First-principles data

- V3Sn intermetallic (Cmcm): r2SCAN (remark: metallic, and in good metals electrons carry most of the heat) bulk/shear modulus ratio 1.87, longitudinal wave velocity 5.23 km s⁻¹, speed of sound (transverse waves) 2.92 km s⁻¹, Debye sound velocity vD 3.26 km s⁻¹, θ_Debye 389 K, minimum lattice thermal conductivity 0.99 W m⁻¹ K⁻¹; vs observed: V3Sn (A15, Pm-3n): Debye temperature = 360 K
- Y5Ga6 intermetallic (Cmmm): r2SCAN ħω_p 2.76 eV, root-mean-square Fermi velocity 3.74 ×10⁵ m/s, product of resistivity and mean free path 25.5 ×10⁻¹⁶ Ω m², lowest plasma frequency ωp 1.72 eV, ωp,max 3.45 eV, ρ0λ along the best axis 16.3 ×10⁻¹⁶ Ω m²